crystal	symmetry	theory	remark	result
ordered Rb0.5Na0.5LiS	P4mm, no. 99	DFT-PBEsol	-	C13 16.58 GPa; C33 30.93 GPa; C44 9.23 GPa; Poisson's ratio from the Hill-averaged bulk and shear moduli 0.263; longitudinal acoustic velocity (polycrystalline average) 4.269 km s⁻¹; S-wave velocity of the polycrystalline material 2.423 km s⁻¹
AgCuAl2Te4	I-42m, no. 121	DFT-r2SCAN	-	C13 42.48 GPa; C33 70.60 GPa; C44 28.08 GPa; Poisson's ratio from the Hill-averaged bulk and shear moduli 0.321; longitudinal acoustic velocity (polycrystalline average) 3.922 km s⁻¹; S-wave velocity of the polycrystalline material 2.015 km s⁻¹
Fe2Zn2Ge	P-3m1, no. 164	DFT-HSE06	-	C13 28.59 GPa; C33 192.8 GPa; C44 38.28 GPa; largest local spin magnetic moment μ_spin 2.930 Bohr magnetons; Poisson's ratio from the Hill-averaged bulk and shear moduli 0.268; longitudinal acoustic velocity (polycrystalline average) 4.775 km s⁻¹
LuScCu2O2S2	P4mm	PBEsol+U+D3(BJ)-ATM	-	C13 71.73 GPa; C33 152.9 GPa; C44 16.34 GPa; Poisson's ratio from the Hill-averaged bulk and shear moduli 0.351; longitudinal acoustic velocity (polycrystalline average) 4.885 km s⁻¹; S-wave velocity of the polycrystalline material 2.340 km s⁻¹
LaLuPS	R3m, no. 160	DFT-PBEsol	-	C13 68.34 GPa; C33 138.2 GPa; C44 78.01 GPa; direction-averaged ωp 4.797 eV; Drude ħω_p (ab-plane component) 4.699 eV; intraband plasma energy for polarisation parallel to the c axis 4.987 eV
HfRu2In	P4/mmm, no. 123	DFT-PBEsol	-	C13 155.6 GPa; C33 308.6 GPa; C44 101.5 GPa; direction-averaged ωp 4.644 eV; Drude ħω_p (ab-plane component) 4.207 eV; intraband plasma energy for polarisation parallel to the c axis 5.414 eV
W2IrCu	I4/mmm, no. 139	DFT-PBEsol	-	C13 237.4 GPa; C33 427.5 GPa; C44 152.6 GPa; Poisson's ratio from the Hill-averaged bulk and shear moduli 0.368
SrV2PdO8	P-3, no. 147	DFT-PBEsol	-	C13 37.00 GPa; C33 97.72 GPa; C44 43.47 GPa; Poisson's ratio from the Hill-averaged bulk and shear moduli 0.204; longitudinal acoustic velocity (polycrystalline average) 4.217 km s⁻¹; S-wave velocity of the polycrystalline material 2.572 km s⁻¹
ordered Cd0.75Zn0.25Te	P3m1, no. 156	HISS	-	C13 28.21 GPa; C33 83.59 GPa; C44 14.65 GPa; Poisson's ratio from the Hill-averaged bulk and shear moduli 0.327; longitudinal acoustic velocity (polycrystalline average) 3.433 km s⁻¹; S-wave velocity of the polycrystalline material 1.741 km s⁻¹
Cs2MgC2O6	R-3m, no. 166	DFT-PBEsol	doubtful: it relaxed to a cell whose proportions differ from the given one's by over 8%	C13 17.16 GPa; C33 11.62 GPa; C44 13.26 GPa; Poisson's ratio from the Hill-averaged bulk and shear moduli 0.238; longitudinal acoustic velocity (polycrystalline average) 3.491 km s⁻¹; S-wave velocity of the polycrystalline material 2.047 km s⁻¹
CsNaHgSe2	I-4m2, no. 119	DFT-PBEsol	-	C13 12.83 GPa; C33 28.70 GPa; C44 9.67 GPa; Poisson's ratio from the Hill-averaged bulk and shear moduli 0.264; longitudinal acoustic velocity (polycrystalline average) 2.555 km s⁻¹; S-wave velocity of the polycrystalline material 1.448 km s⁻¹
BaRuPb2O6	R-3	DFT-PBEsol	-	C13 47.85 GPa; C33 113.9 GPa; C44 27.29 GPa; largest local spin magnetic moment μ_spin 0.889 Bohr magnetons; Poisson's ratio from the Hill-averaged bulk and shear moduli 0.379; longitudinal acoustic velocity (polycrystalline average) 3.610 km s⁻¹
Fe2Co3Ge	P-3m1, no. 164	DFT-HSE06	-	C13 101.0 GPa; C33 366.5 GPa; C44 96.04 GPa; largest local spin magnetic moment μ_spin 3.315 Bohr magnetons; Poisson's ratio from the Hill-averaged bulk and shear moduli 0.261; longitudinal acoustic velocity (polycrystalline average) 6.270 km s⁻¹
NaSnAs	R3m, no. 160	DFT-PBEsol	-	C13 14.33 GPa; C33 42.75 GPa; C44 10.78 GPa; Poisson's ratio from the Hill-averaged bulk and shear moduli 0.261; longitudinal acoustic velocity (polycrystalline average) 3.470 km s⁻¹; S-wave velocity of the polycrystalline material 1.974 km s⁻¹
ordered Ge0.1Si0.9	I-4, no. 82	DFT-PBEsol	-	C13 60.56 GPa; C33 153.1 GPa; C44 73.14 GPa; Poisson's ratio from the Hill-averaged bulk and shear moduli 0.228; Vickers hardness predicted by an empirical model 9.187 GPa; longitudinal acoustic velocity (polycrystalline average) 8.049 km s⁻¹
HfNbC2	R3m, no. 160	DFT-HSE06	-	C13 131.6 GPa; C33 638.3 GPa; C44 67.02 GPa; Poisson's ratio from the Hill-averaged bulk and shear moduli 0.297; longitudinal acoustic velocity (polycrystalline average) 6.547 km s⁻¹; S-wave velocity of the polycrystalline material 3.520 km s⁻¹
TaPtCoAl	P4mm, no. 99	DFT-PBEsol	-	C13 172.4 GPa; C33 344.8 GPa; C44 140.2 GPa; direction-averaged ωp 4.499 eV; Drude ħω_p (ab-plane component) 4.707 eV; intraband plasma energy for polarisation parallel to the c axis 4.050 eV
VPd	P4/mmm, no. 123	DFT-PBEsol	-	C13 155.7 GPa; C33 357.7 GPa; C44 135.8 GPa; Poisson's ratio from the Hill-averaged bulk and shear moduli 0.296; longitudinal acoustic velocity (polycrystalline average) 6.149 km s⁻¹; S-wave velocity of the polycrystalline material 3.310 km s⁻¹
KBa2InBr6	R3, no. 146	DFT-PBEsol	-	C13 12.52 GPa; C33 13.95 GPa; C44 4.66 GPa; Poisson's ratio from the Hill-averaged bulk and shear moduli 0.385; longitudinal acoustic velocity (polycrystalline average) 2.328 km s⁻¹; S-wave velocity of the polycrystalline material 1.007 km s⁻¹
Ga3Al4N7	R3m, no. 160	DFT-PBEsol	-	C13 84.98 GPa; C33 416.6 GPa; C44 96.60 GPa; Poisson's ratio from the Hill-averaged bulk and shear moduli 0.259; Vickers hardness predicted by an empirical model 16.96 GPa; longitudinal acoustic velocity (polycrystalline average) 8.731 km s⁻¹
WRuNi2	I-4m2	HISS	-	C13 266.1 GPa; C33 461.3 GPa; C44 165.0 GPa; Poisson's ratio from the Hill-averaged bulk and shear moduli 0.321; longitudinal acoustic velocity (polycrystalline average) 5.971 km s⁻¹; S-wave velocity of the polycrystalline material 3.064 km s⁻¹
tetragonal Bi2Pd	-	DFT-PBEsol	-	C13 49.17 GPa; C33 79.24 GPa; C44 17.02 GPa; Poisson's ratio from the Hill-averaged bulk and shear moduli 0.368; longitudinal acoustic velocity (polycrystalline average) 2.775 km s⁻¹; S-wave velocity of the polycrystalline material 1.268 km s⁻¹
Li2CdPbBr6	R3, no. 146	optB88-vdW	-	C13 16.79 GPa; C33 34.74 GPa; C44 9.76 GPa; Poisson's ratio from the Hill-averaged bulk and shear moduli 0.330; longitudinal acoustic velocity (polycrystalline average) 2.793 km s⁻¹; S-wave velocity of the polycrystalline material 1.407 km s⁻¹
K2TeO4	I4/mmm, no. 139	DFT-PBEsol	-	C13 26.81 GPa; C33 102.5 GPa; C44 19.42 GPa; Poisson's ratio from the Hill-averaged bulk and shear moduli 0.256; longitudinal acoustic velocity (polycrystalline average) 5.452 km s⁻¹; S-wave velocity of the polycrystalline material 3.123 km s⁻¹